A vacancy on the aluminum sublattice in theta-Al2O3 (charge +1, spin 1, on the Al site with 4 O at a mean 1.77 Å, about C1 symmetry, nucleus: O with 1 O at 1.32 Å and 1 Al at 2.07 Å, 6.5 Å from the atom with the most spin) was studied in PBEsol on HSE06 geometries (remark: the state is in doubt), where its Fermi contact hyperfine coupling a_iso of ¹⁷O equals -12.4 MHz, its uniaxial hyperfine constant b of the oxygen-17 nucleus (A∥ = a + 2b) equals -42.5 MHz, its ¹⁷O quadrupolar coupling constant CQ equals 14.8 MHz and its spin density integrated over the atom's Voronoi cell equals 0.502 electrons.
Within r2SCAN+rVV10, H2O/r-TiO2(110) (clean) (associative (non-dissociative) adsorption at 0.87 nm⁻²) is found to have a closest bonding distance of adsorbate O to surface Ti of 2.19 Å, a shortest H···O hydrogen-bond distance in O-H···O, adsorbate as donor of 1.88 Å and a largest adsorption-induced change in O-H bond length of 0.025 Å.
Within HSE06+rVV10 on r2SCAN+rVV10 geometries, V adatom on free-standing 1H-MoS2 monolayer with a Mo monovacancy (adsorption geometry, 80-atom sheet under periodic boundary conditions) is found to have a HOMO energy relative to the vacuum level on the atom's side of -5.69 eV and an E_LUMO − E_vac (atom side) of -4.96 eV.
Within PBEsol + non-self-consistent spin-orbit coupling on rescaled r2SCAN geometries, a free-standing 1.17 nm thick (110) film of Ta in Im-3m ([1-1-1] transport, 5 ML slab, 300 K) (remark: not checked against measurements) is found to have a conductance per unit width in the ballistic limit (Fermi energy shifted by -0.2 eV) of 22.1 G₀/nm, a conductance per unit width in the ballistic limit (Fermi energy shifted by -0.1 eV) of 20.2 G₀/nm, a conductance per unit width in the ballistic limit (Fermi energy shifted by +0.1 eV) of 19.0 G₀/nm and a conductance per unit width in the ballistic limit (Fermi energy shifted by +0.2 eV) of 18.5 G₀/nm.